Computed values

Formula & Symmetry & Method & Sizes of spin moments without the 4f moments of Nd (with spin-orbit coupling, Yb) [μB] \\
\hline
orthorhombic YbNdS$_3$ & No. 63 & r²SCAN & 0.63 \\